{"formula": "amorphous In18Sb6Se76", "xc": "r2SCAN+rVV10", "remark": "a learned potential made the glass; this method failed its lab check; its conductivities tend to be low", "Allen–Feldman thermal conductivity κAF at T = 600 K [W/mK]": 0.171}
{"formula": "amorphous Sb19Ge8S55Te18", "xc": "r2SCAN+rVV10", "remark": "a learned potential made the glass; this method failed its lab check; its conductivities tend to be low", "Allen–Feldman thermal conductivity κAF at T = 100 K [W/mK]": 0.143, "Allen–Feldman thermal conductivity κAF at T = 150 K [W/mK]": 0.154, "Allen–Feldman thermal conductivity κAF at T = 200 K [W/mK]": 0.160, "Allen–Feldman thermal conductivity κAF at T = 250 K [W/mK]": 0.163, "Allen–Feldman thermal conductivity κAF at T = 400 K [W/mK]": 0.167, "Allen–Feldman thermal conductivity κAF at T = 500 K [W/mK]": 0.168}
{"formula": "amorphous Ge35S33Sb32", "xc": "r2SCAN+rVV10", "remark": "a learned potential made the glass; this method failed its lab check; its conductivities tend to be low", "Allen–Feldman thermal conductivity κAF at T = 600 K [W/mK]": 0.181}
{"formula": "amorphous S29Sb30Se41", "xc": "r2SCAN+rVV10", "remark": "a learned potential made the glass; this method failed its lab check; its conductivities tend to be low", "Allen–Feldman thermal conductivity κAF at T = 600 K [W/mK]": 0.159}
{"formula": "amorphous Si59Al30Zr11 oxynitride with 34% N", "xc": "r2SCAN+rVV10", "remark": "a learned potential made the glass; this method failed its lab check; its conductivities tend to be low", "Allen–Feldman thermal conductivity κAF at T = 600 K [W/mK]": 1.31}
{"formula": "amorphous Ta0.84La0.16O2.34", "xc": "r2SCAN+rVV10", "remark": "a learned potential made the glass; this method failed its lab check; its conductivities tend to be low", "Allen–Feldman thermal conductivity κAF at T = 100 K [W/mK]": 0.352, "Allen–Feldman thermal conductivity κAF at T = 150 K [W/mK]": 0.464, "Allen–Feldman thermal conductivity κAF at T = 200 K [W/mK]": 0.544, "Allen–Feldman thermal conductivity κAF at T = 250 K [W/mK]": 0.603, "Allen–Feldman thermal conductivity κAF at T = 400 K [W/mK]": 0.704, "Allen–Feldman thermal conductivity κAF at T = 500 K [W/mK]": 0.738}
{"formula": "amorphous Ge35Sb14Se51", "xc": "r2SCAN+rVV10", "remark": "a learned potential made the glass; this method failed its lab check; its conductivities tend to be low", "Allen–Feldman thermal conductivity κAF at T = 100 K [W/mK]": 0.157, "Allen–Feldman thermal conductivity κAF at T = 150 K [W/mK]": 0.167, "Allen–Feldman thermal conductivity κAF at T = 200 K [W/mK]": 0.172, "Allen–Feldman thermal conductivity κAF at T = 250 K [W/mK]": 0.174, "Allen–Feldman thermal conductivity κAF at T = 400 K [W/mK]": 0.176, "Allen–Feldman thermal conductivity κAF at T = 500 K [W/mK]": 0.177}
{"formula": "amorphous Sb33Ge5Te62", "xc": "r2SCAN+rVV10", "remark": "a learned potential made the glass; this method failed its lab check; its conductivities tend to be low", "Allen–Feldman thermal conductivity κAF at T = 600 K [W/mK]": 0.161}